Formula & Space group & Case & Functional & Result \\
\hline
V2Mo3Cr4 & P-3m1 & (10-10) surface, 3.6 Å film & r2SCAN+rVV10 & work function Φ 4.09 eV \\
FrPbCO3F & #187 & (11-20) facet, 5.4 Å thick film & r²SCAN & E_vac − E_VBM 5.46 eV \\